Compound; System; Functional; Remark; ²⁹Si isotropic hyperfine coupling constant [MHz]; Anisotropic ²⁹Si hyperfine constant b (A∥ = a + 2b) [MHz]
Si-I; defect pair of carbon at an interstitial site and substitutional platinum, charge +1, spin 1/2, about Cs symmetry, nucleus: Si with 4 Si at 2.32 to 2.36 Å, 3.29 Å from the atom with the most spin, mean of 2 alike; r²SCAN on HSE06 geometries; the isotropic part lacks core polarization; -49.5; -5.99